| Crystal | Space group | Case | Method | Remark | Result |
|---|---|---|---|---|---|
| pristine monoclinic ZrO2(001) | - | etch step *Zr + *OH + HBr(g) → *Zr-Br + H2O(g) (HBr turning OH into H2O; once the site has reacted with 1 HBr), simulation cell of 1.07 nm² | HSE06-D3(BJ)//r²SCAN+rVV10 | not checked against measurements; a lower path may exist; other bonds change too; the barrier may be largely the molecule's release from another site; the path doesn't form the gaseous product; the surface is metastable, as it has a lower form | reverse barrier from the adsorbed products 1.79 eV; effective barrier (largest energy rise from an earlier to a later state along the pathway, including desorption) 1.34 eV |
| zirconium diboride | P6/mmm | Rh impurity, chemical potentials bounded by the elemental phases or spontaneous vacancy formation, competing compounds not considered | DFT-r2SCAN | this method missed its lab check; may not be converged with the cell's size; this route is in doubt | equilibrium activation energy for diffusion by the Zr vacancy mechanism, relative to its most stable site (Zr-rich limit) 11.68 eV; B-rich equilibrium activation enthalpy of diffusion via V_Zr, with its most stable site as the zero of energy 6.23 eV |
| Ge impurity at the (11-22) symmetric tilt boundary with [1-100] tilt axis in hexagonal close-packed Ru | - | one segregated atom for every 0.95 nm² of boundary | RPBE | the same calculation in r2SCAN missed its lab check | min E_seg vs. substitutional solute in bulk Ru (E_seg < 0: segregation favored) -0.34 eV |
| silicon carbide | P63mc | Al_i at the 30° C-core Shockley partial in the basal plane, 4H polytype, Burgers vector 1/3⟨1-100⟩, line along ⟨11-20⟩, glide plane (0001), core structure: glide set, with its core atoms paired along the line, one defect per 12.3 Å of line | dielectric-dependent r²SCAN hybrid on r²SCAN geometries | the same calculation in r2SCAN missed its lab check in Si | defect–dislocation interaction energy at EF = Eg/2 above the VBM, attraction counted as positive, charge +1 at the core and +3 in bulk 4.70 eV |
| [Ge(C9H6NO)(OH)5]2− in water | - | octahedral, singlet, ligand bound by 1 phenolic O; ligand, in any protonation state: 8-hydroxyquinolinate | ωB97M-V/SMD//B3LYP-D4 with no outer waters | - | energy of the highest occupied molecular orbital -7.679 eV; lowest unoccupied molecular orbital (LUMO) energy (state may be diffuse) 0.530 eV; gas-to-solution transfer energy (continuum solvent model) -901.3 kJ mol⁻¹; dipole moment μ about the centre of mass 18.35 D |
| titanium monosilicide | Pnma | W impurity, chemical potentials bounded by the elemental phases or spontaneous vacancy formation, competing compounds not considered | DFT-r2SCAN | this method missed its lab check | equilibrium activation energy for diffusion by the Ti vacancy mechanism, relative to its most stable site (Ti-rich limit) 7.26 eV; Si-rich equilibrium activation enthalpy of diffusion via V_Ti, with its most stable site as the zero of energy 5.65 eV |
| aqueous YCl2(H2O)-OY(OH)2(H2O) + HCl reaction (Y–O cleavage, Y2O3 cluster model) | - | with 3 extra waters treated explicitly, 1 mol L⁻¹ preassembled etchant, metal first coordinates the incoming group | ωB97M-V/SMD//B3LYP-D4 | this method missed its lab check; includes the metal's uptake of water; the metal may hold too few waters; forms with a further bridge, which can be much lower, were left out | electronic energy of the pre-cleavage intermediate bearing a new non-water ligand on the metal, referenced to the free reactants -230.0 kJ mol⁻¹; electronic energy of TS2 (Y-O bond cleavage) relative to the separated reactants -164.6 kJ mol⁻¹ |
| bulk SrF2 crystal | Fm-3m | etch reaction SrF2(s) + 2 C2H6(g) → Sr(C2H5)2(g) + 2 HF(g) | r²SCAN+rVV10 | - | overall ΔE per removed atom 10.43 eV |
| gallium nitride | - | pair made of lithium on the gallium site and aluminum on the gallium site, net magnetization 3 μB (q = +1), 2 μB (q = 0) | DFT-r2SCAN | the same atoms are lower as another defect; the spin is unsure; the carrier changes its orbital on the way; one charge would lose its carrier to a band; from an extrapolated curve; such barriers missed their lab check, and real ones can be far lower | classical hole capture barrier at charge 0 from the configuration coordinate diagram 0.17 eV; Marcus hole-capture barrier, q = 0 0.16 eV |
| C at the Σ9 (114)[1-10] symmetric tilt grain boundary in fcc Ir | - | interstitial, 0.8 solute atoms per nm² | PBEsol + Landauer transport | the same calculation in r2SCAN missed its lab check on pure metals' clean boundaries; a lower structure may exist; may not be converged | solute-induced increase in specific grain boundary resistance 0.033 fΩ m²; area-specific resistance 0.576 fΩ m²; mean electron reflectivity 54.3 %; Landauer conductance per unit area 0.9424 ×10¹⁵ S/m² |
| RuCl2(CO)3 on Al/Ru-terminated RuAl(110) | - | - | detailed balance with unit sticking on RPBE//rev-vdW-DF2 | the same calculation in rev-vdW-DF2 missed its lab check on binding energies | log10 k_des (s⁻¹) at 200 °C -9.1; log10 k_des (s⁻¹) at 300 °C -4.1; log10 k_des (s⁻¹) at 400 °C -0.7 |
| zinc oxide | P63mc | hexagonal wurtzite, hydrostatic pressure held at 4 GPa, shear in the (0001)[1-100] system, other stresses kept at their hydrostatic values, stress and strain zeroed after pressurization | DFT-r2SCAN | - | strain along the plane normal under 1.4% shear 0.0 %; strain along the plane normal under 3.5% shear 0.0 %; strain along the plane normal under 7% shear 0.1 %; strain along the plane normal under 10.5% shear 0.3 %; strain along the plane normal under 14% shear 0.4 %; strain along the plane normal under 17.5% shear 0.5 % |
| substrate-free Hf0.5Zr0.5O2 film 6 cation layers thick, cut parallel to the (101) plane of the tetragonal P42/nmc crystal | - | indexed on a 3.6 × 3.6 × 5.2 Å cell, Hf and Zr in alternate planes, 1×2 cell, bare, doped with 2 La for Hf and 1 O vacancy per 90 Å² cell, dopants in the second cation layer at the face with the lower vacuum level before doping | one-shot HSE06 on r²SCAN+rVV10 orbitals and geometries | not checked against measurements | reaction energy for La doping that consumes hexagonal La2O3 and yields monoclinic HfO2 -0.538 eV per La |
| amorphous multicomponent oxide with In, Ga and Zn cations in a mole ratio of 2:1:2 | - | O atom (bonded to 3 In and 1 Zn; 3.74 Å from the defect) at an O vacancy (charge 0; the missing O was bonded to 1 In and 3 Zn; nearest metals Zn at 1.5 Å, In at 1.9 Å, Zn at 2.3 Å, Zn at 2.5 Å and Zn at 3.7 Å) | LAK on r²SCAN geometries | such values missed their lab check; a learned potential made the glass | ¹⁷O quadrupole coupling constant (C_Q) -2.57 MHz |
| diffusion of the O self-interstitial along the (120) twin boundary in monoclinic HfO2 | - | charge -2 | DFT-HSE06 | the same calculation in r2SCAN missed its lab check; no finite-size charge correction | Em along [001] 0.32 eV |
| hydroxylated hexagonal La2O3(0001) (10.0 OH/nm²) | - | surface O atom (bonded to H and 2 La, and to Ta of the adsorbate; donating an H bond to O; level with the adsorbate-free surface's top heavy atom) beside the adsorbed product of the step O-H* + Ta(NtBu)(NEt2)3 → O-Ta(NtBu)(NEt2)2* + HNEt2, 0.83 nm⁻² coverage | r²SCAN ΔSCF on r²SCAN+rVV10 geometries | its lab check passed, but had no case like this; one of several forms of this termination; the surface is metastable, as it has a lower form; the substrate's O line converged slowly; the product may have lower forms | O 1s XPS shift due to initial-state effects, measured from the substrate's own peak 1.34 eV |
| tantalum nitride | P-62m | germanium on the tantalum site, lowest of the nonequivalent sites, elemental-reference or zero-vacancy-energy bounds for the rich limits, equilibrium with other compounds disregarded | PBEsol on r²SCAN geometries | not checked against measurements; may not be converged with the cell's size | Ge impurity formation energy in the Ta-rich limit, referenced to bulk Ge 3.36 eV; Ge impurity formation energy in the N-rich limit, referenced to bulk Ge 0.67 eV |
| Ru2Al3 | I4/mmm | sodium diffusing by the vacancy mechanism, on the Al sublattice, in a pair with one Al vacancy | optB86b-vdW on r²SCAN geometries | not checked against measurements | impurity–vacancy binding energy (positive if attractive) 0.25 eV |
| hexagonal boron nitride | - | pair made of carbon on the nitrogen site and carbon on the boron site, at the measured lattice, charge -1, spin 1/2, about C2v symmetry, nucleus: N with 1 C at 1.42 Å and 2 B at 1.44 to 1.46 Å, 1.42 Å from the atom with the most spin, mean of 2 alike | r²SCAN on HSE06 geometries | - | ¹⁴N nuclear quadrupole coupling constant 1.84 MHz; local spin population from Voronoi analysis 0.005 electrons |
| amorphous indium zinc oxide with an atomic In:Zn ratio of 2:1 | - | O atom (bonded to 3 In and 1 Zn; 3.71 Å from the defect) at an O vacancy holding one H (charge -1; as H on metal; the missing O was bonded to 2 In and 2 Zn; nearest metals Zn at 1.8 Å, In at 1.8 Å, Zn at 2.3 Å, In at 2.3 Å and Zn at 3.3 Å) | HSE06 on r²SCAN geometries | such values missed their lab check; a learned potential made the glass; the structure isn't a minimum in HSE06; it may ionize in a larger cell; metals trap two of the electrons, and in HSE06 such forms are almost never as stable as charge +1 | ¹⁷O quadrupole coupling constant (C_Q) 2.99 MHz |
| aluminum nitride | - | pair made of yttrium on the aluminum site and carbon on the nitrogen site, charge 0, spin 1/2, about C3v symmetry, nucleus: N with 4 Al at 1.92 to 1.95 Å and 1 Y at 2.98 Å, 5.2 Å from the atom with the most spin | PBEsol on HSE06 geometries | - | isotropic part of the nitrogen-14 hyperfine tensor 0.70 MHz; ¹⁴N anisotropic hyperfine constant b (A∥ = a + 2b) 0.41 MHz; ¹⁴N nuclear quadrupole coupling constant 0.39 MHz; local spin population from Voronoi analysis 0.008 electrons |
| zinc selenide | - | zinc–selenium divacancy, global-minimum configuration found for each charge state | DD-r²SCAN | not checked against measurements | relaxation volume (charge state -2, electron reservoir at the VBM) -38.7 Å^3; relaxation volume in charge state -2 with the Fermi level at the conduction band minimum -61.1 Å^3; strain derivative of the defect formation energy, dE_f/dε, for biaxial tension in the (001) plane, q = -2, EF at the VBM 133 meV/%; rate of change of the formation energy with uniaxial-stress tensile strain along [110], q = -2, Fermi energy at the valence band edge, lowest value over orientations 43 meV/%; strain coefficient of the formation energy (tension positive) for uniaxial loading along [110] with free lateral relaxation, most positive over orientations, charge -2, Fermi level at EV 91 meV/% |
| gas-phase insertion Mo((CH3)3CN)2Cl2 + SiH2 → Mo((CH3)3CN)2(SiH2Cl)Cl | - | - | ωB97X-D3(BJ) | - | partial charge on the product's molybdenum atom (Hirshfeld scheme) 0.59 e; partial charge on the product's silicon atom (Hirshfeld scheme) 0.17 e |
| the gas-phase abstraction Ru(PhEt)(chd) + F → Ru(cyclo[CH2CHCHCHCHCH])(PhEt) + HF | - | PhEt: ethylbenzene, chd: 1,3-cyclohexadiene | transition-state theory with Eckart tunneling on PBE0-D3(BJ)//ωB97X-D3(BJ) | not checked against measurements; in ωB97M-V at 300 °C it's limited by collisions, so only an upper bound; overstated, as the saddle lies below the reactants | log10(k∞/cm³ molecule⁻¹ s⁻¹) at 100 °C -9.3; log10(k∞/cm³ molecule⁻¹ s⁻¹) at 200 °C -9.2; log10(k∞/cm³ molecule⁻¹ s⁻¹) at 300 °C -9.2; log10(k∞/cm³ molecule⁻¹ s⁻¹) at 400 °C -9.2 |
| outward diffusive transport of B at the mixed Co–Si termination of CoSi2(110) | - | 1.2 B atoms/nm², from the most stable subsurface site within 2.15 Å of the surface to the most stable surface site | rev-vdW-DF2 | not checked against measurements; a host atom moved far off its site | overall activation energy (no ZPE) 0.39 eV; ZPE correction to the activation energy -0.01 eV; preexponential factor A at 300 °C 6.4e+12 s⁻¹ |
| luzonite-type Ga3AlAs4 | - | rhenium on the aluminum site, atomically ordered alloy | DD-RSH-CAM | - | lowest thermodynamically stable charge state -1 e |
| AlI3* dissociation to AlI2* + I* on the RhAl(110) surface exposing both Al and Rh | - | - | harmonic transition-state theory on r²SCAN+rVV10//rev-vdW-DF2 | the same calculation in rev-vdW-DF2 missed its lab check on barriers; it probably has a faster way to split; no saddle, as the path falls straight to the products | log10 of the forward rate constant in s⁻¹ at 200 °C 12.6; log10 of the forward rate constant in s⁻¹ at 300 °C 12.5; log10 of the forward rate constant in s⁻¹ at 400 °C 12.4 |
| β-Si3N4(0001) (clean, reconstructed surface) | - | one impact of a neutral 35 eV Ar atom, normal incidence, impact line 1.78 Å from a N atom 0.8 Å below the top and 0.46 Å from a Si atom 1.9 Å below the top, slab at 0 K | r²SCAN molecular dynamics | one trajectory, not a mean | maximum depth d_max of Ar below the topmost host atom (negative above it) 0.91 Å; minimum projectile–N separation during the impact 1.89 Å; minimum projectile–Si separation during the impact 1.49 Å; maximum recoil energy of any Si target atom 8.45 eV; maximum recoil energy of any N target atom 5.69 eV |
| 4H-SiC (P63mc) at a substitutional Cd doping level of 7.6×10²⁰/cm³ (1.56% of C lattice sites) | - | dopants: neutral and periodic, site: hexagonal, neighbors: 4 Si, lattice: undoped r2SCAN, site symmetry: 3m, SOC: off | TASK on r²SCAN geometries | not checked against measurements | Cd share of the CB edge 3.8 %; Ec(minority spin) − Ec(majority spin) 0.045 eV |
| Mo(110)/wz-Al0.67Sc0.33N(0001)/Mo(110) heterostructure under short-circuit conditions | - | 8 cation planes thick, ordered alloy with zigzag chains of the rarer cation, bcc Mo strained to fit the film, abrupt single-domain model, with Sc in place of all the outermost cations at its top interface, polarized away from the top interface | r²SCAN+rVV10 | not checked against measurements; carriers spilled into the film in r2SCAN+rVV10, so barriers and fields reflect a pinned band edge, not the interface | fraction of the bulk out-of-plane polarization retained at the center of the film 110 % |
| amorphous Ga-Zn oxide (Ga:Zn = 1:1) | - | O atom (bonded to 1 Ga and 2 Zn; 2.61 Å from the defect) at interstitial H (charge +1; as a hydroxyl; nearest metals Ga at 2.4 Å, Ga at 2.5 Å, Ga at 2.6 Å, Zn at 2.9 Å and Zn at 3.1 Å) | HSE06 on r²SCAN geometries | such values missed their lab check; a learned potential made the glass; includes a lasting rearrangement of the glass; the sign means little, as η is near 1 | ¹⁷O quadrupole coupling constant (C_Q) -4.73 MHz |
| amorphous In-Ga-Zn oxide (In:Ga:Zn = 1:4:1) | - | Zn atom (bonded to 4 O; to 5 O without the defect; 2.39 Å from the defect) at an O vacancy (charge +2; the missing O was bonded to 2 Ga and 1 Zn; nearest metals Ga at 2.3 Å, Zn at 2.4 Å, Ga at 2.6 Å, Ga at 3.5 Å and Ga at 3.6 Å) | HSE06 on r²SCAN geometries | such values missed their lab check; a learned potential made the glass | C_Q (e²qQ/h) of ⁶⁷Zn 33.2 MHz |